DFT results

GW (G₀W₀@PBEsol) predicts that Zn3S2Se in P3m1, No. 156 (+2.4% biaxial strain in the (11-20) plane) has a computed direct band gap of 1.945 eV.